| Compound | Symmetry | System | Method | Remark | Result |
|---|---|---|---|---|---|
| lutetium telluride LuTe3 | Cmcm | hole transport | r²SCAN with spin–orbit coupling | The undoped crystal's own electrons and holes change the coefficient by 10 μV/K or more up to 10²⁰ per cm³ at 300 K, up to 10²¹ at 600 K and up to 10²¹ at 900 K, and the second set's often at heavier doping and lower temperature too. Those values, of which some even have their sign reversed, hang on the overlap, and on giving electrons and holes the same relaxation time. r2SCAN can close a real gap | Seebeck coefficient at 600 K (doping 1e+18 per cm³) -7 μV/K; Seebeck coefficient at 600 K (doping 1e+19 per cm³) -7 μV/K; Seebeck coefficient at 600 K (doping 1e+20 per cm³) -7 μV/K; Seebeck coefficient at 600 K (doping 1e+21 per cm³) -9 μV/K |
| AsGeSe | Pnna | electron carriers | HSE06 with spin–orbit coupling | - | Seebeck coefficient at 900 K (doping 1e+18 per cm³) -696 μV/K; Seebeck coefficient at 900 K (doping 1e+19 per cm³) -498 μV/K; Seebeck coefficient at 900 K (doping 1e+20 per cm³) -302 μV/K; Seebeck coefficient at 900 K (doping 1e+21 per cm³) -116 μV/K |